{"formula": "gaseous MnEt(CO)5", "case": "name: pentacarbonyl(ethyl)manganese", "xc": "ωB97M-V//ωB97X-D3(BJ)", "C 2p contribution to the orbital occupied by the extra electron at the optimized anion geometry [%]": 40, "Mn 3d contribution to the orbital occupied by the extra electron at the optimized anion geometry [%]": 27, "O 2p contribution to the orbital occupied by the extra electron at the optimized anion geometry [%]": 21, "C 2s contribution to the orbital occupied by the extra electron at the optimized anion geometry [%]": 7, "weight of the relaxed anion's excess-electron orbital outside the span of the occupied free-atom shells [%]": 5, "RMS radius of the excess-electron orbital in the relaxed anion [Å]": 2.0}